According to DFT-PBEsol, In3GaS4Te2 [No. 8] (at 3 GPa) has a volume per atom of 25.6 Å³/atom.